Computed values

With PBE, we obtain for tetragonal TeO$_2$ (tellurium dioxide) [P4$_3$2$_1$2, No. 96] (+0.8% biaxial strain in the (001) plane) a static dielectric constant of 24.6. In experiments on unstrained TeO2 (paratellurite, P41212), the static permittivity is 23.44 (single crystal, 300 K). With PBE, we obtain for tetragonal Ni$_3$Cd$_2$Ga [P4/mmm, No. 123] a theoretical band gap of 0.00 eV. Calculations on cubic Cd$_3$ZnS$_4$ [P$\bar{4}$3m, No. 215] with SevenNet-0 (machine-learned potential) yield a volume of 24.6 Å³/atom. With PBEsol, we obtain for a two-dimensional crystal of GeSb$_2$Te$_4$ (GST124) (remark: doubtful) an ionization energy of 5.03 eV. With PBEsol, we obtain for a two-dimensional crystal of WMoTe$_4$ a lattice constant a of 3.494 Å, a lattice constant b of 6.052 Å, a mean distance to the nearest neighbour of 2.706 Å and a height between the outermost atoms of 3.613 Å. Calculations on orthorhombic NbW$_2$Mo$_2$ [Fmm2, No. 42] (-0.75% biaxial strain in the (001) plane) with MACE-MPA-0 (machine-learned potential) yield an energy relative to the unstrained cell of 2.750 meV/atom and a mean in-plane stress, positive in tension of -3.655 GPa. Calculations on rock-salt cesium bromide [Fm$\bar{3}$m, No. 225] with AM05 yield a volume of 49.3 Å³/atom. Calculations on cubic Cd$_4$Te$_3$Se [P$\bar{4}$3m, No. 215] (+0.5% biaxial strain in the (111) plane) with bond-order (force field) yield an energy relative to the unstrained cell of 0.378 meV/atom and a mean in-plane stress, positive in tension of 0.370 GPa. Calculations on TiNbGa2 [Pmmm] (-0.75% biaxial strain in the (001) plane) with SCAN yield a theoretical band gap of 0.00 eV. Calculations on rhombohedral CO$_2$ (carbon dioxide) [R32, No. 155] with r2SCAN+rVV10 yield a theoretical band gap of 6.40 eV. Calculations on rhombohedral Ga$_4$AlPAs$_4$ [R3m, No. 160] (-2% biaxial strain in the (0001) plane) with GFN1-xTB (tight binding) yield an energy relative to the unstrained cell of 7.803 meV/atom and a mean in-plane stress, positive in tension of -2.798 GPa. With GFN1-xTB (tight binding), we obtain for trigonal InAlPAs [P3m1, No. 156] (-0.5% biaxial strain in the (0001) plane) a volume of 23.6 Å³/atom.